First-principles data

Crystal, Space group, Method, Result
Pr₃ReO₇, "Cmcm, orthorhombic", r²SCAN, average partial charge on praseodymium by Bader partitioning 2.23 e; average partial charge on rhenium by Bader partitioning 2.55 e; average partial charge on oxygen by Bader partitioning -1.32 e
Bi₂CoO₃(SO₄), "Pbcm, orthorhombic", r2SCAN+U+rVV10, average partial charge on bismuth by Bader partitioning 1.99 e; average partial charge on cobalt by Bader partitioning 1.41 e; average partial charge on sulfur by Bader partitioning 4.03 e; average partial charge on oxygen by Bader partitioning -1.35 e
RuIr₃Ga₄, "Pmmm, orthorhombic", r²SCAN, average partial charge on ruthenium by Bader partitioning -0.54 e; average partial charge on iridium by Bader partitioning -0.91 e; average partial charge on gallium by Bader partitioning 0.82 e
CaSc4Zn5, P4/mmm, r²SCAN, average partial charge on calcium by Bader partitioning 1.28 e; average partial charge on scandium by Bader partitioning 1.44 e; average partial charge on zinc by Bader partitioning -1.41 e
Sc₂ZrNi₃, "Cmmm, orthorhombic", r²SCAN, average partial charge on scandium by Bader partitioning 1.50 e; average partial charge on zirconium by Bader partitioning 1.41 e; average partial charge on nickel by Bader partitioning -1.47 e
La₂Pt₄AgP₃, "P-4m2, tetragonal", r²SCAN, average partial charge on lanthanum by Bader partitioning 1.69 e; average partial charge on platinum by Bader partitioning -0.67 e; average partial charge on silver by Bader partitioning 0.02 e; average partial charge on phosphorus by Bader partitioning -0.24 e
CoRuGaGe, "F-43m, cubic", r²SCAN, average partial charge on cobalt by Bader partitioning -0.04 e; average partial charge on ruthenium by Bader partitioning -0.68 e; average partial charge on gallium by Bader partitioning 0.51 e; average partial charge on germanium by Bader partitioning 0.21 e
Ti₃Co₂Au, "P4/mmm, tetragonal", r²SCAN, average partial charge on titanium by Bader partitioning 1.29 e; average partial charge on cobalt by Bader partitioning -1.32 e; average partial charge on gold by Bader partitioning -1.22 e